Q: What does r2SCAN+rVV10 give for a metal-ferroelectric-metal stack of (001)-oriented Pca2_1 ZrO2 and Co-terminated CoSi2(001) at zero bias (8 cation planes thick, fluorite-type CoSi2 strained to fit the film, abrupt single-domain model, polarization counted from cubic fluorite, at the interface that the polarization points away from) (remark: not checked against measurements)?
A: The interfacial O–Co contact density (O in the film, Co in the electrode) is 15.0 per nm², the minimum distance between O in the film and Co in the electrode is 2.02 Å, the mean interfacial bond length between film O and electrode Co is 2.03 Å, the interfacial Zr–Co contact density (Zr in the film, Co in the electrode) is 22.5 per nm², the minimum distance between Zr in the film and Co in the electrode is 3.23 Å and the mean interfacial bond length between film Zr and electrode Co is 3.45 Å.

Q: What does r2SCAN+rVV10 give for a metal-ferroelectric-metal stack of (001)-oriented Pca2_1 HfO2 and Co-terminated CoSi2(001) at zero bias (8 cation planes thick, fluorite-type CoSi2 strained to fit the film, abrupt single-domain model, polarization counted from cubic fluorite, at the interface that the polarization points toward) (remark: not checked against measurements; the electrode is strained by up to 5.6%)?
A: The interfacial O–Co contact density (O in the film, Co in the electrode) is 7.6 per nm², the minimum distance between O in the film and Co in the electrode is 1.91 Å, the mean interfacial bond length between film O and electrode Co is 1.91 Å, the interfacial Hf–Co contact density (Hf in the film, Co in the electrode) is 30.6 per nm², the minimum distance between Hf in the film and Co in the electrode is 2.89 Å and the mean interfacial bond length between film Hf and electrode Co is 3.12 Å.

Q: What does r2SCAN+rVV10 give for a metal-ferroelectric-metal stack of (001)-oriented Pca2_1 Hf0.5Zr0.5O2 and Co-terminated CoSi2(001) at zero bias (8 cation planes thick, ordered alloy, fluorite-type CoSi2 strained to fit the film, abrupt single-domain model, polarization counted from cubic fluorite, at the interface that the polarization points toward) (remark: not checked against measurements; the electrode is strained by up to 5.1%; the film reconstructed here)?
A: The interfacial O–Co contact density (O in the film, Co in the electrode) is 7.6 per nm², the minimum distance between O in the film and Co in the electrode is 1.90 Å, the mean interfacial bond length between film O and electrode Co is 1.90 Å, the interfacial Hf–Co contact density (Hf in the film, Co in the electrode) is 15.1 per nm², the minimum distance between Hf in the film and Co in the electrode is 2.90 Å and the mean interfacial bond length between film Hf and electrode Co is 3.14 Å.